Simulation summary

[LAK] YInN2 (I41/amd), (001) surface, 4.6 Å film: electron affinity χ = 3.69 eV